First-principles data

| Formula | System | Functional | Remark | Result |
|---|---|---|---|---|
| hydroxylated α-cristobalite SiO$_2$(101) (4.9 OH/nm², single silanols) | etch step (*O)SiF3 + PF5(g) → *OPF4 + SiF4(g) (PF5 breaking the last Si-O back bond; once the site has reacted with 2 HF), periodic slab with a lateral area of 1.63 nm² | rev-vdW-DF2//r²SCAN+rVV10 | not checked against measurements | ΔE$_{ads}$ prior to reaction (< 0 when bound) -0.27 eV; overall reaction energy (isolated reactants to isolated products) -0.19 eV; ΔE (separated reactants → adsorbed products) -0.37 eV; desorption energy E$_{des}$ of the volatile product 0.19 eV |
| silicon (100) surface in the 2×1 reconstruction with one fluorine atom at each end of every dimer | etch step (*Si)2(*SiF)SiF + HF(g) → (*Si)2SiF2 + *SiHF (HF breaking the Si-Si dimer bond; biaxially strained by -2%), periodic slab with a lateral area of 1.14 nm² | rev-vdW-DF2//r²SCAN+rVV10 | not checked against measurements | ΔE$_{ads}$ prior to reaction (< 0 when bound) -0.34 eV; energy change on forming the product from the separated reactants -1.35 eV |